Computed values

Crystal & Symmetry & Method & Remark & Result \\
\hline
Li2Ta2Se3S & P3m1 & DFT (PBEsol) & - & density 7.844 g/cm³; mean distance to the nearest neighbour 2.566 Å; lattice constant a 3.425 Å; lattice constant c 13.44 Å; mean distance from the Ta site to its 6 nearest neighbours 2.568 Å \\
Lu2Co2O3Se2 & I4/mmm & DFT (PBEsol) & not the ground state & density 8.642 g/cm³; mean distance to the nearest neighbour 2.182 Å; lattice constant a 3.788 Å; lattice constant c 18.04 Å; mean distance from the Co site to its 2 nearest neighbours 1.894 Å \\